Computed values

crystal  symmetry  method  V_zz(Sb) [10²¹ V/m²]  antimony quadrupole asymmetry parameter  highest ¹²¹Sb NQR frequency [MHz]
SrSbH  No. 11  r²SCAN+rVV10  -45.92  0.13  180.2